DFT results

At the rev-vdW-DF2 level, the Ir_n cluster (n = 5) on a clean wurtzite ZnO(10-10) slab (no reaction with the surface) (remark: the same calculation in r2SCAN+rVV10 missed its lab check; a larger cell may hold a lower, longer shape; rests on an intact structure that is metastable against reacting with the surface; the flat form isn't level) shows an energy of the heaped or upright form less the flat-lying form of 0.27 eV.

At the rev-vdW-DF2 level, the reaction Al(CH3)(Cp)* → Al(CH3)* + (Cp)* on Al-terminated RuAl(100) (remark: this method missed its lab check) shows an activation barrier from the adsorbed reactant of 0.56 eV.

At the rev-vdW-DF2//r2SCAN+rVV10 level, the etch step (*Ge)(*Si)Si(OH)2 + H2O(g) → (*Ge)Si(OH)3 + *SiH (H2O breaking the Si-Si back bond; once the site has reacted with 1 H2O) on (2×1)-reconstructed Si0.5Ge0.5(100) surface with each dimer atom terminated by one hydrogen atom (at the Si that starts bonded to O at 1.64, O at 1.65, Si at 2.36 and Ge at 2.41 Å, whose 2.36 Å bond breaks, 1.22 nm² cell) (remark: not checked against measurements; one random arrangement of the alloy) shows an adsorption energy before reaction (negative if bound) of -0.47 eV and a reaction energy (from the separated reactants to the product) of -0.82 eV.

According to HSE06 on r2SCAN+rVV10 geometries, Lu-doped wurtzite AlN with Lu on 8.33% of cation sites ((0001) film with εxx = εyy = -1% in the film plane, one Al44Lu4N48 SQS supercell, all dipoles reversed together via the layered hexagonal structure) has a calculated band gap (at the transition state) of 4.04 eV.

According to r2SCAN, B2Zr (P6/mmm, hexagonal) (AlB2-type phase, under pure shear stress on (11-22) along [11-2-3]) has a stiffness of the softest long-wavelength acoustic wave (at 14% shear strain) of 114.8 GPa and a stiffness of the softest long-wavelength acoustic wave (at 17.5% shear strain) of 19.8 GPa.

At the a mean-field microkinetic model on r2SCAN+rVV10//rev-vdW-DF2 (worse than guessing on published processes) level, the three-pulse thermal ALD process for WSi2 with WOF4 first, SiCl4 second and H2 third on Si-terminated tetragonal WSi2(112) (doses: 10 Pa for 2 s then 100 Pa for 10 s then 100 Pa for 10 s, with 5 s purges) (remark: this model missed its lab check; some by-products' volatility is assumed; saturation is unsure, as dense layers rebuild the surface; no growth of WSi2, with solid SiO2 favoured; that may be false, as this functional puts deposition too far uphill; not yet steady) shows a net Si growth per cycle (200 °C) of -0.036 atoms/nm² and a net W growth per cycle (200 °C) of 0.028 atoms/nm².

According to r2SCAN+rVV10, a free-standing (011) slab of polar orthorhombic (Pca21) HfO2 with 8 cation layers (polar c axis, +1.5% in-plane biaxial strain, unpassivated) (remark: not checked against measurements; it may have no barrier to the lower form; only metastable) has a polar displacement in the film's middle as a share of the bulk's (along the bulk's direction) of 50 %, a polar displacement of the cations relative to the anions in the film's middle (in-plane magnitude) of 0.145 Å and a polar displacement of the cations relative to the anions in the film's middle (toward the positive face) of 0.048 Å.

At the r2SCAN+rVV10 level, Hf0.5Zr0.5O2 in the polar orthorhombic Pca2_1 structure with Y replacing 6.25% of the cations and O vacancies on 1.56% (compensating) and 3.12% (uncompensated) of the O sites (zero stress, single Hf15Zr15Y2O61 SQS, homogeneous polarization switching via Pbcm, O ions crossing the cation planes) (remark: this method missed its lab check; real films switch at far lower fields) shows an intrinsic coercive field from the path's steepest slope (forward) of 15.3 MV/cm and an intrinsic coercive field from the path's steepest slope (backward) of 14.2 MV/cm.

At the ωB97M-V/SMD//B3LYP-D4 level, the aqueous oxidation of the Si-Si bond of SiH2(OH)-SiH(SiH3)2 (a cluster model of silicon) by peracetic acid (3 further explicit waters, etchant at 1 mol/L, multistep oxidation) (remark: this method missed its lab check) shows an electronic energy of the product complex relative to the separated reactants of -564.3 kJ/mol.

According to transition-state theory on rev-vdW-DF2//r2SCAN+rVV10, the reaction O-H* + HfCp(OMe)3 → O-Hf(OMe)3* + CpH (HfCp(OMe)3 = (cyclopentadienyl)trimethoxohafnium) on hydroxylated ZrO2(-111) in the monoclinic phase, with 4.5 bridging OH/nm² (in-plane cell area 1.33 nm², pressure of the gas 10 Pa) (remark: this method missed its lab check on sticking probabilities) has a log10 of the reverse rate constant in s⁻¹ (250 °C) of 6.0 and a log10 of the reaction probability per collision (250 °C) of 0.0.

According to RPBE//rev-vdW-DF2, the reaction CH* → C* + H* on Al/Ni-terminated NiAl(110) (remark: not checked against measurements) has a reaction energy (each species adsorbed separately) of 0.41 eV.

According to a collision-limit estimate on r2SCAN-D4//PBE0-D3(BJ), the gas-phase reaction Sb(nPr)3 → Sb(nPr)2 + nPr (remark: not checked against measurements) has a log10 of an upper bound on the high-pressure rate constant in s⁻¹ (200 °C) of -2.9, a log10 of an upper bound on the high-pressure rate constant in s⁻¹ (300 °C) of 1.2 and a log10 of an upper bound on the high-pressure rate constant in s⁻¹ (400 °C) of 4.1.

According to PBE0-D3(BJ)//ωB97X-D3(BJ), the gas-phase dissociative electron attachment e⁻ + TeCl(NHMe) → TeCl + NHMe⁻ (remark: not checked against measurements) has a thermochemical threshold energy at 0 K of 1.86 eV.

At the PBE0-D3(BJ)//ωB97X-D3(BJ) level, gaseous SeOBr (name: bromooxoselenium) (remark: not checked against measurements) shows a vertical ionization energy of 9.55 eV, an adiabatic ionization energy of 9.44 eV and a vertical electron affinity of 1.80 eV.

According to r2SCAN+rVV10, CF4 adsorbed on 4H-SiC(0001), with one OH on each top Si atom (coverage 1.02 per nm², intact) (remark: not checked against measurements; an idealized termination) has an adsorption energy (negative if bound) of -0.23 eV.

According to RPBE//rev-vdW-DF2, the surface reaction Si2H6* + F* → SiH3SiH2* + HF* on the Si-terminated NbSi2(10-12) surface has an activation barrier from the separately adsorbed reactants of 1.40 eV.

At the r2SCAN+rVV10//rev-vdW-DF2 level, Al/Ir-terminated IrAl(110) with adsorbed IrF (remark: the same calculation in rev-vdW-DF2 missed its lab check) shows a formation energy (against Ir(s), HF(g) and H2(g)) of 0.87 eV.

According to LAK on r2SCAN geometries, an O atom (bonded to 2 In and 1 Ga at 1.85 to 2.25 Å) in non-crystalline In-Ga oxide of metal composition In:Ga = 1:1 (non-defective cell, melt-quench realization 1) (remark: such values missed their lab check; a learned potential made the glass) has a quadrupole coupling C_Q of ¹⁷O of -4.78 MHz.

According to harmonic transition-state theory on RPBE//rev-vdW-DF2, the surface reaction between Al(CH3)3* and MoF6* giving Al(CH3)3F* and MoF5* on molybdenum (321) (remark: a bond is so stretched that an adsorbate may be little more than its pieces; only an estimate, as no saddle converged; a reactant or product has no intact minimum) has a log10 of the backward rate constant in s⁻¹ (300 °C, per site at unit coverages) of -5.6.

According to PBEsol ΔSCF on r2SCAN+rVV10 geometries, a C atom (bonded to 3 H and C; one of 2 alike) of intact adsorbed acetylacetone (enol) on bare NiSi (010) substrate (Pnma axes, b < a, c) (surface coverage 0.89 nm⁻²) (remark: its lab check passed, but had no case like this; the thin slab distorts; the surface is metastable, as it has a lower form) has a core-level C 1s binding energy (from the Fermi level, calibrated to one measured line) of 285.09 eV.

According to RPBE on r2SCAN+rVV10 geometries, single Re atom on freestanding monolayer h-BN with a tetravacancy (one B and its three nearest neighbours missing) (remark: not checked against measurements; the path didn't fully converge; leaving the opening costs more) has a barrier to pass through the sheet from where it lands of 0.22 eV.

At the r2SCAN on r2SCAN+rVV10 geometries level, 2H-phase MoS2 (P63/mmc) with 2.08% P-for-S substitution (dopant concentration 7.7×10²⁰ cm⁻³) (bulk layered material, ordered neutral dopants, lattice constants fixed at pristine r2SCAN+rVV10 values, SOC neglected) (remark: the same calculation in HSE06 missed its lab check) shows an optical effective mass along c (undoped host with as many holes in rigid bands) of 1.07 m_e and an optical effective mass perpendicular to c (undoped host with as many holes in rigid bands) of 0.781 m_e.

According to HSE06 on r2SCAN geometries, an O atom (bonded to 2 Ga and 1 Zn; 3.87 Å from the defect) at an O vacancy (charge +2; the missing O was bonded to 1 In, 1 Ga and 2 Zn; nearest metals Ga at 2.2 Å, In at 2.4 Å, Zn at 2.7 Å, Zn at 2.9 Å and Ga at 3.3 Å) in amorphous InGaZnO4 generated with a cooling rate of 270 K/ps (remark: such values missed their lab check; a learned potential made the glass) has a quadrupole coupling C_Q of ¹⁷O of 4.58 MHz.

At the one-shot HSE06 on r2SCAN+rVV10 orbitals and geometries level, an unsupported (-101) nanosheet comprising 8 cationic layers of m-Hf0.5Zr0.5O2 (P21/c) (Hf and Zr on alternating planes, each surface covered with 5 H2O per 35 Å² cell) (remark: not checked against measurements; some molecules are loosely bound and turn easily; sensitive to the arrangement of H; the k-mesh can miss a band edge) shows an ionisation energy (mean of both faces) of 7.03 eV, an electron affinity (mean of both faces) of 1.48 eV and a calculated band gap (counting any surface states) of 5.56 eV.

At the HISS level, substitutional Cl on the O site in amorphous In-Ga-O (In:Ga = 1:5) (O site originally coordinated by two Ga at 1.85 and 1.86 Å and one In at 2.18 Å) (remark: a learned potential made the glass; not checked against measurements; one site in one model; includes a lasting rearrangement of the glass) shows a transition level below conduction band (+1/-1) of -0.30 eV.

According to scalar-relativistic r2SCAN, an isolated pair of neutral Rb and Zr atoms (lowest electronic state found, spin-unrestricted) has a net number of unpaired spins (2.4 Å apart) of 3, a net number of unpaired spins (2.6 Å apart) of 3, a net number of unpaired spins (2.8 Å apart) of 3 and a net number of unpaired spins (3 Å apart) of 3.

At the r2SCAN level, an O atom (bonded to 2 In, 1 Ga and 1 Zn at 1.91 to 2.30 Å) in In-Ga-Zn oxide (amorphous, 2:1:2 metal atomic ratio) (non-defective cell, melt-quench realization 3) (remark: such values missed their lab check; a learned potential made the glass) shows a quadrupole coupling C_Q of ¹⁷O of -1.92 MHz and a field-gradient asymmetry η of 0.82.

According to scalar-relativistic PBE0, an isolated neutral Sr–Pb atom pair (lowest state found, impact parameter b = 0, vs. Ecm) (remark: not checked against measurements) has a distance of closest approach (at 300 eV) of 0.988 Å, a distance of closest approach (at 1000 eV) of 0.733 Å and a distance of closest approach (at 3000 eV) of 0.531 Å.

According to PBE0-D3(BJ)//ωB97X-D3(BJ), gaseous IrH2Cl (name: chlorodihydridoiridium) (remark: not checked against measurements) has a vertical ionization energy of 9.11 eV, an adiabatic ionization energy of 9.01 eV, a vertical electron affinity of 1.34 eV, an adiabatic electron affinity of 2.46 eV and an anion vertical detachment energy of 2.81 eV.

At the ωB97X-D3(BJ) level, gaseous GeH(NMe2) (name: (dimethylamido)hydridogermanium) shows a Ge-H distance (center to ligand) of 1.596 Å, a Ge-N distance of 1.814 Å and a H-Ge-N angle of 94 degrees.

According to HSE06 band edges on the r2SCAN+rVV10 line-up, the IrO2/GaN/IrO2 stack in short circuit ((0001)-oriented wurtzite film, O-terminated (101) electrodes) (single-domain slab with 8 cation planes, rutile-structured IrO2 strained to match it) (remark: this method missed its lab check; the electrode is strained by up to 5.6%; an interface reacted; in GaN, electron barriers came out too high and hole barriers too low) has an electron barrier (interface that the polarization points away from) of 1.19 eV, an electron barrier (interface that the polarization points toward) of 1.83 eV, a hole barrier (interface that the polarization points away from) of 2.07 eV and a hole barrier (interface that the polarization points toward) of 1.43 eV.

At the scalar-relativistic LDA level, an isolated neutral Sr–Ru atom pair (lowest state found, impact parameter b = 0, vs. Ecm) (remark: not checked against measurements) shows a distance of closest approach (at 1 eV) of 1.720 Å, a distance of closest approach (at 3 eV) of 1.658 Å, a distance of closest approach (at 10 eV) of 1.528 Å, a distance of closest approach (at 30 eV) of 1.353 Å, a distance of closest approach (at 100 eV) of 1.120 Å and a distance of closest approach (at 300 eV) of 0.902 Å.